DFT results

According to HSE06-D3(BJ)//r2SCAN+rVV10, the etch step (*N)SiF3 + Cl(g) → *N• + SiClF3(g) (Cl• breaking the last Si-N back bond, from the Si side; once the site has reacted with 2 HF) on β-Si3N4(0001) at a coverage of 6.0 F nm⁻² plus 6.0 NH nm⁻² (1.50 nm² cell) (remark: this method missed its lab check on barriers; semilocal DFT tends to lower or remove radicals' barriers; without the halogen atom's spin-orbit coupling) has an energy of the TS referenced to the separated reactants of 0.29 eV.
At the rev-vdW-DF2 on r2SCAN+rVV10 geometries level, the reaction As-Se + HF → As-F + H-Se of one molecule with one As-Se bond in As2Se3 in the amorphous state (at one 2.41 Å bond picked for a low transition state, with the attacked As bonded to 3 Se, and the leaving Se to 2 As at an angle of 89° to the bond) (remark: barely checked against measurements; a learned potential made the glass; probably about 0.2 eV too low, to judge by coupled cluster on molecules) shows an energy of the transition state with respect to the separated reactants (free molecule and glass) of 0.41 eV and an Ea (from the molecule's lowest state next to the bond) of 0.84 eV.
At the HSE06-D3(BJ)//r2SCAN+rVV10 level, the etch step (*NH)2(*O)SiF + HCl(g) → (*NH)(*O)SiClF + *NH2 (HCl breaking the Si-N back bond) on amorphous Si2N2O surface bearing 1.7 NH2 groups, 3.4 OH groups and 3.4 NH groups per square nanometer (at the Si that starts bonded to F at 1.59, O at 1.64, N at 1.69 and N at 1.71 Å, whose 1.71 Å bond breaks, 1.18 nm² cell) (remark: r2SCAN+rVV10 missed its lab check on barriers; a higher saddle may lie on the way; its edge-sharing tetrahedra may be unusually reactive; one patch of a glass that a learned potential made; one site of one small amorphous model; the saddle covers only a later part of the step; the surface is metastable, as it has a lower form) shows a ΔE‡ measured from the separated reactants of 0.13 eV.
At the r2SCAN+rVV10 level, the reaction Si-N + CH3OH → Si-OCH3 + H-N of one molecule with one Si-N bond in a-SiOCN (11 at.% H, Si40O40N18C10H14 supercell) (at one 1.74 Å bond picked for a low transition state, with the attacked Si bonded to 1 O and 3 N, and the leaving N to 3 Si at angles of 110° and 115° to the bond) (remark: barely checked against measurements; the glass is a bond-switching model; probably about 0.2 eV too low, to judge by coupled cluster on molecules; the attacked bond doesn't fully break) shows an energy of the transition state with respect to the separated reactants (free molecule and glass) of 0.04 eV and an Ea (from the molecule's lowest state next to the bond) of 0.85 eV.
At the r2SCAN on r2SCAN+rVV10 geometries level, the reaction La-O + NH3 → La-NH2 + H-O of one molecule with one La-O bond in La2Si2O7 in the amorphous state (lowest found in a search over such bonds) (remark: barely checked against measurements; a learned potential made the glass; probably about 0.2 eV too low, to judge by coupled cluster on molecules; the search is unsure in glasses with a metal; the attacked bond doesn't fully break) shows an energy of the transition state with respect to the separated reactants (free molecule and glass) of 0.22 eV.
At the PBE0-D3(BJ) on r2SCAN+rVV10 geometries level, the reaction Se-Se + CH3OH → Se-OCH3 + H-Se of one molecule with one Se-Se bond in amorphous GeSe2 (at one 2.31 Å bond picked for a low product, with the attacked Se bonded to 1 Se and 1 Ge, and the leaving Se to 1 Se and 1 Ge at an angle of 108° to the bond) (remark: barely checked against measurements; a learned potential made the glass; probably about 0.2 eV too low, to judge by coupled cluster on molecules; the highest of 2 saddles) shows an energy of the transition state with respect to the separated reactants (free molecule and glass) of 2.30 eV and an Ea (from the molecule's lowest state next to the bond) of 2.77 eV.
According to r2SCAN+rVV10, the reaction B-O + H2 → B-H + H-O of one molecule with one B-O bond in borosilicate glass with four B to 15 Si (modelled as Si30B8O72) (at one 1.37 Å bond picked as typical, with the attacked B bonded to 3 O, and the leaving O to 1 B and 1 Si at an angle of 118° to the bond) (remark: barely checked against measurements; the glass is a bond-switching model; probably about 0.2 eV too low, to judge by coupled cluster on molecules; the attacked bond doesn't fully break) has an energy of the transition state with respect to the separated reactants (free molecule and glass) of 2.07 eV and an Ea (from the molecule's lowest state next to the bond) of 1.54 eV.
At the rev-vdW-DF2 on r2SCAN+rVV10 geometries level, the reaction Si-H + HBr → Si-Br + H2 of one molecule with one Si-H bond in hydrogenated amorphous silicon, with 10% H (modelled as H12Si108) (at one 1.5 Å bond picked as typical, with the attacked Si bonded to H at 1.50, Si at 2.38, Si at 2.39 and Si at 2.41 Å, and the leaving H to 1 Si) (remark: barely checked against measurements; a learned potential made the glass; some cells of the glass have a lower form; probably about 0.2 eV too low, to judge by coupled cluster on molecules) shows an energy of the transition state with respect to the separated reactants (free molecule and glass) of 1.07 eV.
At the r2SCAN+rVV10 level, the reaction Te-O + NH3 → Te-NH2 + H-O of one molecule with one Te-O bond in TeO2 in the amorphous state (at one 1.95 Å bond picked for a low transition state, with the attacked Te bonded to 4 O, and the leaving O to 2 Te at an angle of 134° to the bond) (remark: barely checked against measurements; a learned potential made the glass; probably about 0.2 eV too low, to judge by coupled cluster on molecules; leaves out any barrier to the bond's final parting) shows an energy of the transition state with respect to the separated reactants (free molecule and glass) of 0.61 eV and an Ea (from the molecule's lowest state next to the bond) of 0.57 eV.
According to PBE0-D3(BJ) on r2SCAN+rVV10 geometries, the reaction Si-CH3 + CH3OH → Si-OCH3 + CH4 of one molecule with one Si-CH3 bond in porous carbon-doped oxide (SiCOH) with a methyl-to-silicon ratio of 2:3 (Si27C18O45H54 supercell) (at one 1.84 Å bond picked for a low transition state, with the attacked Si bonded to 3 O and 1 C, and the leaving C to 3 H and 1 Si at angles of 110°, 111° and 111° to the bond) (remark: barely checked against measurements; the glass is a bond-switching model; probably about 0.2 eV too low, to judge by coupled cluster on molecules) has an energy of the transition state with respect to the separated reactants (free molecule and glass) of 1.61 eV and an Ea (from the molecule's lowest state next to the bond) of 2.13 eV.
According to r2SCAN+rVV10, the reaction Ca-O + HF → Ca-F + H-O of one molecule with one Ca-O bond in CaMgSi2O6 in the amorphous state (at one 2.43 Å bond picked as typical, with the attacked Ca bonded to 7 O, and the leaving O to 1 Si and 3 Ca at angles of 105°, 110° and 117° to the bond) (remark: barely checked against measurements; a learned potential made the glass; other bonds change too; probably about 0.2 eV too low, to judge by coupled cluster on molecules; the search is unsure in glasses with a metal) has an energy of the transition state with respect to the separated reactants (free molecule and glass) of 0.06 eV and an Ea (from the molecule's lowest state next to the bond) of 0.80 eV.
According to HSE06-D3(BJ)//r2SCAN+rVV10 with a ωB97M-V cluster correction, the etch step (*Ge)(*GeH)2Ge(NH2) + HCl(g) → (*Ge)(*GeH)GeCl(NH2) + *GeH2 (HCl breaking the Ge-Ge chain bond) on slab of Ge(110) whose top-layer atoms are each capped with one H (1.36 nm² cell) (remark: r2SCAN+rVV10 missed its lab check on barriers; a higher saddle may lie on the way) has a ΔE‡ measured from the separated reactants of 1.53 eV and a reverse barrier of 0.78 eV.
According to r2SCAN on r2SCAN+rVV10 geometries, the reaction La-O + NH3 → La-NH2 + H-O of one molecule with one La-O bond in La2O3 in the amorphous state (mean over 3 typical bonds) (remark: barely checked against measurements; a learned potential made the glass; probably about 0.2 eV too low, to judge by coupled cluster on molecules; the search is unsure in glasses with a metal; at some sites the attacked bond doesn't fully break; at some sites a higher saddle may lie on the way; at some sites it includes a lasting rearrangement of the glass) has an energy of the transition state with respect to the separated reactants (free molecule and glass) of 1.29 eV.
At the r2SCAN on r2SCAN+rVV10 geometries level, the reaction Si-O + CH3OH → Si-OCH3 + H-O of one molecule with one Si-O bond in BPSG dielectric containing three boron and two phosphorus atoms per 14 silicon atoms (represented by Si28B6P4O75) (at one 1.6 Å bond picked as typical, with the attacked Si bonded to 4 O, and the leaving O to 2 Si at an angle of 138° to the bond) (remark: barely checked against measurements; the glass is a bond-switching model; probably about 0.2 eV too low, to judge by coupled cluster on molecules; a higher saddle may lie on the way) shows an energy of the transition state with respect to the separated reactants (free molecule and glass) of 2.12 eV and an Ea (from the molecule's lowest state next to the bond) of 1.62 eV.
According to PBE0-D3(BJ) on r2SCAN+rVV10 geometries, the reaction Si-N + CH3OH → Si-OCH3 + H-N of one molecule with one Si-N bond in a-SiBCN (8 at.% H, Si28B24N54C8H10 supercell) (lowest found in a search over such bonds) (remark: barely checked against measurements; the glass is a bond-switching model; this glass's gap and easiest reactions may be those of defects; probably about 0.2 eV too low, to judge by coupled cluster on molecules) has an energy of the transition state with respect to the separated reactants (free molecule and glass) of -0.62 eV.
According to r2SCAN+rVV10, the reaction Si-O + H2 → Si-H + H-O of one molecule with one Si-O bond in densified amorphous SiO2 network (at one 1.65 Å bond picked for a low product, with the attacked Si bonded to 4 O, and the leaving O to 2 Si at an angle of 124° to the bond) (remark: barely checked against measurements; the glass is a bond-switching model; probably about 0.2 eV too low, to judge by coupled cluster on molecules) has an energy of the transition state with respect to the separated reactants (free molecule and glass) of 2.15 eV and an Ea (from the molecule's lowest state next to the bond) of 1.97 eV.